Formula & Symmetry & Case & Functional & Acceptor transition level of the defect above the valence band maximum (HSE06) [eV] & Depth of the deepest CTL from the closest band edge (HSE06 hybrid functional) [eV] \\
\hline
Cd₂HgSe₃ & Cc & Cu on the Hg site & the study of a defect in HSE06 (with r2SCAN+rVV10's lattice and size correction) & 0.41 & 0.41 \\
ZnBeTe2 & P-4m2 & Co on Zn's site & the study of a defect in HSE06 (with r2SCAN+rVV10's lattice and size correction) & 1.56 & 0.94 \\